Computed values

Compound; Space group; Case; observed; Functional; Result
H6 Na3 V1; R3̄; at the lattice parameters of Na₃CrH₆; -; GGA-PBEsol; "DOS within ~0.2 eV of EF 0.686 states/eV per atom; spin polarization around the Fermi energy 100 %; max. atomic spin moment ms 1.307 Bohr magnetons"
C2 Se1 Sn1 Zr4; P6̄m2; -; -; optB86b-vdW; DOS within ~0.2 eV of EF 0.369 states/eV per atom
Pt5 Sr1; P6/mmm; +1.2% (101̄0) biaxial strain; -; GGA-PBEsol; "DOS within ~0.2 eV of EF 0.612 states/eV per atom; energy difference ΔE with respect to the unstrained lattice 5.229 meV atom⁻¹; average in-plane stress (σxx + σyy)/2 (tensile > 0) 3.830 GPa"
C1 Ge7; Pmm2; -; -; SCAN; DOS within ~0.2 eV of EF 0.055 states/eV per atom
Au1 Co1 Cu1; P3m1; -; -; HISS; "DOS within ~0.2 eV of EF 0.233 states/eV per atom; spin polarization around the Fermi energy -7.90 %; max. atomic spin moment ms 1.962 Bohr magnetons"
Co1 Ir1 Mo1 W1; Pmmm; at the lattice parameters of WMoIrPt; -; r2SCAN+rVV10; "DOS within ~0.2 eV of EF 0.682 states/eV per atom; mean carrier speed at the Fermi energy 4.771 10⁵ m/s; spin polarization around the Fermi energy -27.66 %; max. atomic spin moment ms 1.163 Bohr magnetons"
Cu3Au-type NbIr₃; -; -; -; r2SCAN+D3(BJ)-ATM; "DOS within ~0.2 eV of EF 0.343 states/eV per atom; mean carrier speed at the Fermi energy 6.614 10⁵ m/s"
damiaoite (PtIn₂); -; +4.5% shear deformation between [110] and [001]; -; N12; "DOS within ~0.2 eV of EF 0.383 states/eV per atom; mean carrier speed at the Fermi energy 11.18 10⁵ m/s; energy difference ΔE with respect to the unstrained lattice 4.262 meV atom⁻¹; τ 1.477 GPa"
B2 PdIn; -; -; -; LAK; "DOS within ~0.2 eV of EF 0.327 states/eV per atom; mean carrier speed at the Fermi energy 10.86 10⁵ m/s"
rhenium ditelluride; P6̄m2; -; -; TASK; DOS within ~0.2 eV of EF 0.581 states/eV per atom
dimanganese nitride; Pnnm; -; Mn2N (orthorhombic, Pbcn): ordered moment 1.6 μB (for Mn, 120 K); r2SCAN+SOC; "DOS within ~0.2 eV of EF 0.391 states/eV per atom; max. atomic spin moment ms 2.649 Bohr magnetons; maximum absolute site-resolved orbital moment m_orb 0.008 Bohr magnetons"
Ti3RePd2; P4/mmm; -; -; HSE; "DOS within ~0.2 eV of EF 0.507 states/eV per atom; G_VRH 48.85 GPa; E_Hill 134.6 GPa; elastic modulus C11 275.4 GPa; elastic modulus C12 138.0 GPa; elastic modulus C13 150.5 GPa"